| Crystal | Space group | Functional | m*h (6° off [10−1]) [m_e] | b-axis hole effective mass [m_e] | Hole effective mass mh* at 22° from the (001) normal [m_e] |
|---|---|---|---|---|---|
| C16H10AuN6NaS6 | P21/c | r2SCAN+rVV10 | 2.9 | 3.9 | 4.2 |